Calculations on the (01$\bar{1}$2) face of tricalcium tungstate (Ca$_{3}$WO$_{6}$) (R$\bar{3}$) (terminated by CaO$_{2}$ over Ca) with r2SCAN yield an outward displacement of the outermost O atoms relative to the slab centre of -0.04 angstrom and an outward displacement of the outermost Ca atoms relative to the slab centre of -0.31 angstrom.
With r2SCAN+rVV10, we obtain for the (40$\bar{1}$) face of manganese tantalum selenide MnTa$_{2}$Se$_{6}$ (C2/m) (terminated by Se over Ta) an outward displacement of the outermost Se atoms relative to the slab centre of 0.28 angstrom.
Calculations on the (121) face of orthorhombic perovskite scandium aluminate (terminated by O over 2 O, O and O) with r2SCAN yield an outward displacement of the outermost O atoms relative to the slab centre of -0.03 angstrom.
With r2SCAN+U, we obtain for the (010) face of barium titanium oxide BaTi$_{8}$O$_{16}$ (P$\bar{1}$) (terminated by half a layer of Ba over 2 O) an outward displacement of the outermost Ba atoms relative to the slab centre of -0.48 angstrom.
Calculations on the (110) face of L12 ScPd$_{3}$ (terminated by half a layer of Pd over ScPd) with r2SCAN yield an outward displacement of the outermost Pd atoms relative to the slab centre of -0.14 angstrom.
With r2SCAN+rVV10, we obtain for the (111) face of beta-tin monoselenide (terminated by SnSe over SnSe) an outward displacement of the outermost Se atoms relative to the slab centre of -0.02 angstrom and an outward displacement of the outermost Sn atoms relative to the slab centre of -0.14 angstrom.
With r2SCAN+U, we obtain for the (110) surface of CrNbO4 (C2/m) (ending in O over O and Cr) an outward displacement of the outermost O atoms relative to the slab centre of -0.07 angstrom.
Calculations on the (010) face of barium chromium fluoride BaCrF$_{5}$ (P2$_{1}$2$_{1}$2$_{1}$) (terminated by half a layer of F over BaCrF, F, half a layer of F and F) with r2SCAN+U yield an outward displacement of the outermost F atoms relative to the slab centre of -0.27 angstrom.